{"formula": "MgHg4S4Te", "sg": "I-4m2", "xc": "DFT-PBEsol", "energy of formation [eV per atom]": -0.39}
{"formula": "tetragonal K5AgO2Po", "sg": "P4/mmm", "xc": "DFT-PBEsol", "volume [Å³ per atom]": 29.9}
{"formula": "orthorhombic Ag2SnTe3", "sg": "Cmc21", "xc": "PBE0-1/3", "calculated smallest direct gap [eV]": 1.634}
{"formula": "cubic SbSe2", "sg": "Pa-3", "xc": "HSE06+D3(BJ)", "remark": "doubtful: it includes the strain energy of another functional's geometry", "energy relative to the C2/m structure [meV/atom]": 267.9}
{"formula": "monoclinic Pd8SbP2", "sg": "C2/m", "case": "+1.5% biaxial strain in the (100) plane, other dimensions held", "xc": "DFT-HSE06", "density of states within about 0.4 eV of the Fermi level [states/eV per atom]": 0.309}
{"formula": "monoclinic Hg2Cu2S3Te", "sg": "Cm", "xc": "PET-OMAD-S (machine-learned potential)", "shear modulus (Hill average) [GPa]": 13.27, "Young's modulus (Hill average) [GPa]": 37.25, "Poisson's ratio (Hill average)": 0.404, "longitudinal speed of sound in a polycrystal [km/s]": 3.437, "transverse speed of sound in a polycrystal [km/s]": 1.382, "elastic Debye temperature [K]": 165.1}
{"formula": "cubic CaLaIn4", "sg": "F-43m", "xc": "DFT-PBEsol", "remark": "without LO-TO splitting", "top optical phonon [cm⁻¹]": 195}
{"formula": "As2O3", "sg": "P63mc", "case": "at 12 GPa", "xc": "DFT-HSE06", "calculated smallest direct gap [eV]": 2.313, "median energy of the optical transitions [eV]": 6.380, "experimental value": "As2O3 (monoclinic, P21/c) at ambient pressure: band gap 4.0 eV"}
{"formula": "monoclinic Au2SiSe3", "sg": "Cc", "xc": "DFT-PBEsol", "mean distance from the Au site to its 4 nearest neighbours [Å]": 2.657}
{"formula": "P4SO6", "sg": "P21/c", "case": "at 3 GPa", "xc": "RS-DDH", "calculated band gap [eV]": 4.71}
{"formula": "CaCdCu4O6", "sg": "Pmm2", "case": "-0.5% biaxial strain in the (001) plane", "xc": "vdW-DF-cx", "density of states within about 0.4 eV of the Fermi level [states/eV per atom]": 0.289}
{"formula": "monoclinic SrCaAs4", "sg": "C2/m", "xc": "HISS+SOC", "volume [Å³ per atom]": 24.8}
{"formula": "tetragonal Mn2Co4AlGe", "sg": "P4/mmm", "case": "+3% uniaxial strain along [001]", "xc": "DFT-PBEsol", "density of states within about 0.2 eV of the Fermi level [states/eV per atom]": 0.420, "spin polarisation near the Fermi level [%]": 92.81, "largest spin moment on one atom [μB]": 2.732, "energy relative to the unstrained cell [meV/atom]": 5.185, "uniaxial stress, positive in tension [GPa]": 4.782}
{"formula": "orthorhombic CaCoGe", "sg": "Pnma", "case": "at 6 GPa", "xc": "DFT-PBEsol", "density of states within about 0.4 eV of the Fermi level [states/eV per atom]": 0.704, "shear modulus (Hill average) [GPa]": 55.83, "Young's modulus (Hill average) [GPa]": 144.6, "enthalpy relative to the P4/nmm structure [meV/atom]": 34.45, "Poisson's ratio (Hill average)": 0.295, "longitudinal speed of sound in a polycrystal [km/s]": 5.672}
{"formula": "trigonal Sb3Al5N7P", "sg": "P3m1", "xc": "DFT-r2SCAN", "density [g/cm³]": 4.643, "mean distance to the nearest neighbour [Å]": 1.981, "lattice constant a [Å]": 3.146, "lattice constant c [Å]": 26.25, "mean distance from the Sb site to its first shell of neighbours [Å]": 2.372}
{"formula": "hexagonal B2PN", "sg": "P-6m2", "case": "Pmm2 order with 0% unlike pairs", "xc": "DFT-HSE06", "remark": "doubtful: it includes the strain energy of another functional's geometry", "energy relative to the Amm2 order [meV/atom]": 421.8}
{"formula": "SiSn", "sg": "P63mc", "xc": "DFT-PBEsol", "shear modulus (Hill average) [GPa]": 38.38, "Young's modulus (Hill average) [GPa]": 95.43, "elastic constant C11 [GPa]": 118.2, "elastic constant C12 [GPa]": 38.87, "elastic constant C13 [GPa]": 28.04}
{"formula": "Mg2La3In", "sg": "Cmmm", "xc": "DFT-r2SCAN", "density of states within about 0.2 eV of the Fermi level [states/eV per atom]": 1.007}
{"formula": "BaIrAlO6", "sg": "P312", "xc": "DFT-r2SCAN", "lattice constant a [Å]": 5.101, "lattice constant c [Å]": 5.697, "density [g/cm³]": 5.854, "mean distance to the nearest neighbour [Å]": 1.982}
{"formula": "InGa5AsSb5", "sg": "P3m1", "case": "+1.2% uniaxial strain along [0001]", "xc": "AM05", "energy relative to the unstrained cell [meV/atom]": 1.108, "uniaxial stress, positive in tension [GPa]": 1.112}
{"formula": "cubic Cs3LuF6", "sg": "Fm-3m", "xc": "PET-MAD-S 1.6 (machine-learned potential)", "volume [Å³ per atom]": 23.5}
{"formula": "cubic Rb2AgYF6", "sg": "Fm-3m", "case": "on the lattice of Rb2KYF6", "xc": "DFT-HSE06", "onset of strong absorption (10 per μm) [eV]": 7.704, "reflectance at 589 nm [%]": 2.943, "refractive index at 589 nm": 1.414, "extinction coefficient at 589 nm": 0.000, "refractive index at 193 nm": 1.509, "extinction coefficient at 193 nm": 0.019}
{"formula": "In3CdBi", "sg": "P21/m", "xc": "MACE-MPA-0 (machine-learned potential)", "remark": "doubtful", "volume [Å³ per atom]": 27.9}
{"formula": "Pb3TeSeI2", "sg": "Cm", "xc": "DFT-PBEsol", "volume [Å³ per atom]": 36.6}